With r²SCAN+rVV10, we obtain for TiO2:Bi,Ta (rutile, 1 Bi_Ti + 1 Ta_Ti in 8 f.u.) (most stable of the configurations tested, unstressed, monoclinic Cm) (remark: not checked against measurements) a mean bond length of Bi of 2.262 Å, a shortest bond of Bi of 2.214 Å, an effective coordination number of Bi of 6, a largest displacement of Bi from its ideal site of 0.01 Å, a mean bond length of Ti of 1.936 Å and a shortest bond of Ti of 1.814 Å.